{"compound": "(001) orthorhombic CePtZn surface", "space_group": "Pnma", "system": "d_slab = 4.0 Å", "method": "PBEsol", "work function Φ [eV]": 3.22}